DFT results

RPBE ΔSCF on r²SCAN+rVV10 geometries gives a surface Co atom (bonded to H and 9 Co; level with the adsorbate-free surface's top heavy atom; one of 3 alike) beside the adsorbed product of the step aniline → NHPh* + H* (aniline dissociates at a bond to H) on clean Co(0001) surface (coverage 1.19 per nm²) (remark: its lab check passed, but had no case like this; its calibration, in a metal, may not carry over; the product may have lower forms; about the mean of a spin-split line) a Co 2p3/2 core-level binding energy (CLBE, Fermi-level reference, aligned to one measured peak) of 778.17 eV.